Computed values

With r2SCAN, we obtain for La2Zr2O5S2 (space group I4/mmm) a m_e* in the ab plane of 0.47 m0.
Calculations on Pb5Zr2Ti3O15 (space group Pmm2) with r2SCAN yield a m_e*[100] of 1.1 m0 and an effective mass of electrons along the crystallographic b axis of 13 m0.
Calculations on BaHo2PdO5 (space group P4/mbm) with r2SCAN yield a m_e* in the ab plane of 6.2 m0 and an electron effective mass along [001] of 1.6 m0.
With r2SCAN+U+rVV10, we obtain for CuFeBr4 (space group I-4) a m_e* in the ab plane of 11 m0.